Simulation summary

formula	functional	density of states N(E) averaged over approximately EF ± 0.2 eV [states/eV per atom]	Fermi velocity averaged over the Fermi surface [10⁵ m/s]
body-centered cubic gold	HSE06	0.239	16.46